LiAl2Te4 (P-3m1), (0001) surface | r²SCAN+rVV10 | work function Φ: 4.77 eV
Co2ZrGe(331) (No. 225) | r2SCAN | work function Φ: 4.10 eV
NiCuBi2(10-13) (No. 164), ISPIN = 1 | r2SCAN | work function Φ: 4.04 eV
Mg2Cu3Be(100) (No. 212) | r2SCAN | work function Φ: 3.90 eV
Fe9Ga (P4/m), (100) surface | r2SCAN | work function Φ: 4.43 eV
ScTi2Mo2Ru2 (R-3m), (10-14) surface | r2SCAN | work function Φ: 3.86 eV
WRh3(10-10) (No. 194) | r2SCAN | work function Φ: 4.85 eV
Zr5Ge2(311) (No. 15) | r2SCAN | work function Φ: 3.86 eV